{"compound": "silicon carbodiimide nitride", "space_group": "Aea2", "system": "Bi_Si", "method": "DD-RSH-CAM", "minimum Bi–N interatomic distance in charge state +1 [Å]": 2.02, "displacement of Bi from the lattice site in charge state +1 [Å]": 0.26, "minimum Bi–N interatomic distance in charge state 0 [Å]": 2.11, "displacement of Bi from the lattice site in charge state 0 [Å]": 0.62, "minimum Bi–N interatomic distance in charge state -1 [Å]": 2.17, "displacement of Bi from the lattice site in charge state -1 [Å]": 0.71}